First-principles data

- AgCu [R-3m, no. 166]: EAM (force field) bulk elastic modulus 114 GPa
- PdPtAuZn [P4/mmm, no. 123], periodic 2/2 multilayer: PET-MAD-S 1.6 (machine-learned potential) ΔEf -0.35 eV per atom
- TiIr5 [Cmmm, no. 65]: PBEsol computed VBM–CBM gap 0.00 eV
- Fe2CuCo2NiCd2 [P-4m2, no. 115]: r2SCAN density of electronic states g(E) within roughly 0.4 eV on either side of the Fermi level 0.509 states/eV per atom, spin polarization P close to the Fermi level -44.91 %, largest single-site spin moment (m_max) 3.032 μB
- HfCo4Zn [F-43m, no. 216]: PBEsol Debye temperature derived from elastic moduli 387.3 K
- Pb3S2I2 [C2/m, no. 12]: r2SCAN ΔEf -0.77 eV per atom
- MgCdTe2 [P-3m1, no. 164], periodic 3/3 multilayer: LDA V/N 25.7 A^3/atom
- orthorhombic perovskite KNbO3: mBJ (remark: doubtful) direction-averaged hole mass mh (harmonic mean) 1.892 m_e